Computed values

TPSS predicts that InGaPSb [Pmm2] (on the lattice of InGaPAs) (remark: doubtful: so small a gap may close between the k-points) has a computed band gap of 0.08 eV.

PBE+D3(BJ) gives CdZnP2S6 [C2] (+1% biaxial strain in the (001) plane) a volume of 20.7 Å³ per atom.

DFT (PBE) gives AuSbO2 [P4mm] a volume of 15.5 Å³ per atom.

DFT (PBE) gives Pb5CdTe6 [C2/m] (+4.5% uniaxial strain along [010]) a lowest optical phonon at the zone centre (negative if imaginary) of -31.04 cm⁻¹.

r2SCAN+rVV10 gives Sc5Y2N7 [C2/m] a computed smallest direct gap of 1.001 eV.

DFT (PBE) predicts that BaPbZr2O6 [Amm2] (+2.4% biaxial strain in the (001) plane) has a volume of 15.5 Å³ per atom.

HSE06@PBE gives HgMg2SeTe2 [Imm2] a computed smallest direct gap of 1.774 eV.

WC gives wurtzite AlP [P63mc] (-3.6% biaxial strain in the (11-20) plane) a computed smallest direct gap of 1.889 eV. Experimentally, unstrained AlP (zincblende, F-43m) has a smallest direct gap of 3.63 eV (at zone centre, extrapolated to 0 K).

PW91 predicts that MnFePtNi5 [Immm] (remark: doubtful: it includes the strain energy of another functional's geometry) has an energy relative to the Amm2 order of 0.081 meV/atom.

DFT (PBE) predicts that δ-TaN [Fm-3m] has a density of states within about 0.2 eV of the Fermi level of 0.379 states/eV per atom and a mean Fermi velocity of 9.889 10⁵ m/s.

DFT (PBEsol) predicts that B2 RhAl [Pm-3m] (at 5 GPa) has a computed band gap of 0.00 eV.

PET-OMat-S (machine-learned potential) gives TaZr2C2Si [P3m1] a bulk modulus of 185 GPa.